DFT results

## amorphous In-Ga-Zn oxide (In:Ga:Zn = 1:1:2), 18 Ga atoms, defect-free, quenched sample 8
r2SCAN results
remark: not checked against measurements; a learned potential made the glass
mean initial-state Ga 1s BE shift of the 16 atoms with 4 O nearest neighbors (vs. the overall Ga mean): -0.02 eV